When monazite-type BiPO4 in P21/c is calculated with DFT (r2SCAN), the highest polar longitudinal frequency is 1155 cm-1.
When ordered MoTe0.5Se1.5 in No. 156 (calculated at 600 K) is calculated with r2SCAN+rVV10, the frequency below which heat is carried (50%) is 61 cm-1 and the frequency below which heat is carried (90%) is 120 cm-1.
We ran HSE06 + SOC on CB electrons in Ag3SbS4 in No. 121 and found that its Seebeck coefficient at 300 K (doping 1e+18 per cm³) is -275 μV/K, its Seebeck coefficient at 300 K (doping 1e+19 per cm³) is -110 μV/K and its Seebeck coefficient at 300 K (doping 1e+20 per cm³) is -31 μV/K.
When LaCrTeO6 in P-31c is calculated with r2SCAN+U and HSE06, the highest polar longitudinal frequency is 736 cm-1.
We ran r2SCAN+rVV10 on C22H12MnO8 in No. 2 (calculated at 300 K) and found that its frequency below which heat is carried (50%) is 46 cm-1 and its frequency below which heat is carried (90%) is 231 cm-1.
We ran DFT (r2SCAN) on Ruddlesden–Popper antiperovskite Li7O2Br3 and found that its highest phonon frequency is 615 cm-1, its highest longitudinal phonon frequency at gamma is 615 cm-1, its mean phonon frequency is 275 cm-1, its Debye temperature of the mean phonon frequency is 528 K, its widest phonon gap is 10 cm-1 and its zero point energy is 51.2 meV/atom.
We ran DFT (r2SCAN) on Mg3MnNi2 in Fd-3m and found that its rms displacement along one axis at 0 K (Mg) is 0.058 Å, its rms displacement along one axis at 0 K (Mn) is 0.042 Å and its rms displacement along one axis at 0 K (Ni) is 0.043 Å.
We ran r2SCAN+U on stibivanite-2O (VSb2O5) (calculated at 300 K) and found that its cubic forces at classical thermal displacements percent of harmonic is 15, its four phonon percent of heat carrying phonons scattering is 17 and its tunnelling percent of conductivity is 10.
When W3Se4S2 in No. 187 is calculated with r2SCAN+rVV10, the volume is 20.4 Å³/atom.
When CB electrons in HfZrTiPd4As4 in No. 6 is calculated with r2SCAN + SOC (remark: The undoped crystal's own electrons and holes change the coefficient by 10 μV/K or more up to 10²⁰ per cm³ at 300 K, up to 10²¹ at 600 K and up to 10²¹ at 900 K, and the second set's often at heavier doping and lower temperature too. Those values, of which some even have their sign reversed, hang on the overlap, and on giving electrons and holes the same relaxation time. r2SCAN can close a real gap. HSE06 gives these bands no gap), the Seebeck coefficient at 900 K (doping 1e+18 per cm³) is 24 μV/K, the Seebeck coefficient at 900 K (doping 1e+19 per cm³) is 23 μV/K, the Seebeck coefficient at 900 K (doping 1e+20 per cm³) is 17 μV/K and the Seebeck coefficient at 900 K (doping 1e+21 per cm³) is -29 μV/K.
We ran DFT (r2SCAN) on Sc6Pd7Al16 in No. 225 and found that its mean linear thermal expansion (100 K) is 6.6 ppm/K, its mean linear thermal expansion (200 K) is 10.4 ppm/K, its mean linear thermal expansion (300 K) is 11.6 ppm/K, its mean linear thermal expansion (400 K) is 12.1 ppm/K, its mean linear thermal expansion (500 K) is 12.4 ppm/K and its mean linear thermal expansion (700 K) is 12.6 ppm/K.
We ran r2SCAN + SOC on CB electrons in NaInSi2O6 pyroxene and found that its highest power factor over relaxation time (300 K) is 2.7 ×10¹⁰ W/(m K² s), its highest power factor over relaxation time (600 K) is 7.6 ×10¹⁰ W/(m K² s) and its highest power factor over relaxation time (900 K) is 14 ×10¹⁰ W/(m K² s).